Calculated properties

CCSD(T)//ωB97X-D3(BJ) predicts that the gas-phase dissociative ionization e⁻ + ZnMe(NC4H8) → ZnMe⁺ + NC4H8 + 2 e⁻ (ligand: pyrrolidino) (remark: not checked against measurements) has a 0 K thermochemical limit for the reaction of 10.42 eV.
GGA-PBEsol predicts that Pb on Ga's site in ZnInGaO4 (R3m) (ordered model, charge +1) (remark: its small supercell probably lowers the symmetry) has a d(Pb–O) for the 4 closest O atoms of 2.09 Å, a longitudinal force constant Φ$_L$(Pb–O) for the 4 O atoms nearest to Pb of 11.5 eV/Å², a Pb–O distance (5th nearest O atom) of 2.10 Å and a k$_{stretch}$(Pb–O) for the 5th nearest O of 10.8 eV/Å².
r2SCAN+rVV10 predicts that the band of the Hf-Cl stretch of Cl bonded to Hf (one mode per cell) at the reacting site after the step HfCl4 → HfCl3* + Cl* on bare Rh(111) (1.0 nm² cell) (remark: not checked against measurements; noisy force constants; the product may have lower forms) has a per-cell infrared absorption intensity for light polarized normal to the surface of 21 km/mol.
r2SCAN meta-GGA predicts that a Zn atom (bonded to 3 O; 3.80 Å from the defect) at an O vacancy holding one H (charge +1; as H on metal; the missing O was bonded to 3 In and 1 Zn; nearest metals In at 2.0 Å, In at 2.1 Å, Zn at 2.5 Å, In at 2.6 Å and Zn at 3.2 Å) in In-Ga-Zn oxide (amorphous, 2:1:3 metal atomic ratio) (remark: not checked against measurements; a learned potential made the glass; without the cell's charged background, about 0.2 eV higher per unit of positive charge; with the core hole its sign may differ) has a Zn 1s binding energy shift in the initial-state approximation, relative to the Zn mean in the pristine film of 1.05 eV and a change in the atom's initial-state Zn 1s binding energy on introducing the defect of 0.05 eV.
rev-vdW-DF2//r2SCAN+rVV10 gives the ligand transfer F* + BBr3 → Br* + BFBr2, which hands Br to a top Sc atom (originally bonded to 5 F) on ScF$_3$(100) surface at its five-coordinated site (1.62 nm² cell) (remark: r2SCAN+rVV10 missed its lab check on barriers; a higher saddle may lie on the way; a lower path may exist; the saddle covers only a later part of the step; the saddle covers only part of the step) an E$_{TS}$ − E$_{products}$(ads) of 0.81 eV.
ωB97X-D3(BJ) gives the gas-phase ligand exchange HfF4 + Ga(CH3)3 → Hf(CH3)F3 + Ga(CH3)2F a Hf–F bond distance (reacting bond, first reactant) of 1.90 Å, a Mayer bond index for the Hf-F bond that reacts in the first reactant of 0.98, an atomic charge of Hf in the first reactant from Hirshfeld population analysis of 1.07 e, a reacting Ga-C bond distance in reactant 2 of 1.97 Å, a Mayer bond order of the second reactant's reacting gallium–carbon bond of 1.03 and a Hirshfeld charge at the Ga center of the second reactant of 0.52 e.
ωB97M-V//r2SCAN+rVV10 predicts that the reaction Y* + F* + Ga(NMe2)3(g) → Y(NMe2)* + GaF(NMe2)2(g) at a top Y atom (originally bonded to 3 O and 3 F) on F-covered bixbyite Y$_2$O$_3$(111) with 3.1 F atoms per nm² (1.94 nm² cell) (remark: not checked against measurements) has a ligand uptake energy (negative = exothermic) of 1.29 eV.
r2SCAN meta-GGA predicts that iron on the gallium sublattice at the Ga-core 30° Shockley partial dislocation in GaSb (F$\bar{4}$3m) (Burgers vector 1/6⟨112⟩, line along ⟨110⟩, glide plane (111), core structure: glide set, with its core atoms paired along the line, one defect per 17.3 Å of line) has a shortest bond length of Fe at the dislocation core in the -1 charge state of 2.64 Å, a Löwdin atomic charge of Fe at the dislocation core (defect charge state -1) of 0.85 e, a Hirshfeld moment on the Fe atom at the dislocation core (q = -1) of 3.34 Bohr magnetons, a lowest-energy site to core center distance (q = -1) of 3.7 Å and an excess Voronoi volume, in the undecorated dislocation core, of the lowest-energy site for defect charge -1 of 5.0 %.
r2SCAN meta-GGA predicts that H at an interstitial site complexed with S replacing O (H$_{i}$–S$_{O}$) in monoclinic HfO$_2$ (on the O site with 3 Hf neighbours at a mean 2.08 Å, net spin 0 μB at charge +3 and 1 μB at charge +2) (remark: it has rearranged away from the named sites; one charge is never the lowest (negative U); such values missed their lab check) has a spectral width of the emission at T = 0 K (e⁻ capture, initial q = +3) of 0.59 eV.
LAK on r2SCAN geometries predicts that a Ga atom (bonded to 4 O at 1.82 to 1.87 Å) in In-Ga-Zn oxide (amorphous, 2:3:1 metal atomic ratio) (defect-free, quenched sample 3) (remark: such values missed their lab check; a learned potential made the glass) has a gallium-71 quadrupolar coupling C_Q of -7.2 MHz.
PBEsol with spin-orbit coupling gives an α-In2Se3-type monolayer of AlGaSe3 (Se-Al-Se-Ga-Se from the bottom) (the polar form is the one with its fourfold metal below, in the reversed form with its fourfold metal above, on the polar form's lattice) (remark: not checked against measurements) a calculated band gap of 1.1 eV.
r2SCAN meta-GGA gives a Cu vacancy defect complexed with N at an interstitial site (Vac$_{Cu}$–N$_{i}$) in AlCu (C2/m) (vacancy on the 2a Cu site, cell with β = 125°) (remark: not checked against measurements; a lower pair with a displaced host atom isn't counted) a formation energy above that of the most favorable N site, at the Cu-rich extreme where the formation energy of a native defect falls to zero of 0.74 eV, a formation energy above that of the most favorable N site, at the Al-rich extreme where the formation energy of a native defect falls to zero of 0.74 eV and a defect formation energy relative to the lowest-energy N site, with chemical potentials halfway between their extremes of 0.74 eV.